r²SCAN predicts that SrLaCuO4 [Cmmm] has an energy relative to the I4mm ordering of -2.607 meV atom⁻¹.

r²SCAN predicts that Ca4PSbO [Amm2, #38] (Amm2 order with 67% unlike pairs) (remark: doubtful: it includes the strain energy of another functional's geometry) has an energy relative to the I4mm ordering of 12.58 meV atom⁻¹.

PBE predicts that YSc2In2N5 [Cmmm] has an energy relative to the I4mm ordering of 4.218 meV atom⁻¹.

rev-vdW-DF2 predicts that Sr4BiSb [Cmmm, #65] (remark: doubtful: it includes the strain energy of another functional's geometry) has an energy relative to the I4mm ordering of 0.225 meV atom⁻¹.

LAK predicts that YScInN3 [Cmcm, #63] (remark: doubtful: it includes the strain energy of another functional's geometry) has an energy relative to the I4mm ordering of -4.304 meV atom⁻¹.

PBE0 predicts that BaCaHf2O6 [P4mm] (P4mm order with 33% unlike pairs) (remark: doubtful: it includes the strain energy of another functional's geometry) has an energy relative to the I4mm ordering of 11.68 meV atom⁻¹.

PBE gives In4SbBi3 [Pmma, #51] (Pmma order with 25% unlike pairs) an energy relative to the I4mm ordering of -0.852 meV atom⁻¹.

HSE06 gives SrPbTi2O6 [P4mm, #99] (P4mm order with 67% unlike pairs) (remark: doubtful: it includes the strain energy of another functional's geometry) an energy relative to the I4mm ordering of 0.664 meV atom⁻¹.

MACE-MPA-0 (machine-learned potential) predicts that KLi2AuO2 [Imm2, #44] has an energy relative to the I4mm ordering of 255.2 meV atom⁻¹.